Within HSE06, an As dangling bond (backed by two Ga) with S in place of the As near the interface of Al2O3 on As-terminated GaAs(001) (in the GaAs, 0.7 Å away from interface 1 with Al2O3, top (001) face, arsenic termination) (remark: one site in one model; one charge is only metastable; the carrier is trapped on other atoms nearby; this method missed its lab check) is found to have a transition level above valence band of GaAs (+2/+1) of -0.14 eV and a transition level above valence band of GaAs (+1/0) of -0.12 eV. an O vacancy in the interfacial region between HfO2 and the Ga-terminated GaAs(001) substrate (0.4 Å into the amorphous HfO2 from interface 2, the lower cation-terminated (001) face of GaAs against HfO2, at a site bonded to 2 Ga + 1 Hf) was studied in HISS (remark: one site in one model; a lower structure may be missing; the same calculation in HSE06 missed its lab check), where its transition level above valence band of GaAs (+2/0) equals 0.28 eV.